Compound  System  Functional  Remark  E_rel (refs. bulk P42/mnm rutile and free O2, 0 K) [meV per cation]  Bulk energy difference ΔE (parent crystal minus P42/mnm rutile) [meV per cation]
isolated TiO2(001) slab of 6 cation layers cleaved from bulk anatase (I41/amd)  (2×2) cell, peroxide-type oxygen coverage of 2 added O per 57 Å² on each side  one-shot HSE06 on r2SCAN+rVV10 orbitals and geometries  not checked against measurements; these methods wrongly put other TiO2 phases below rutile  261.7  -90.5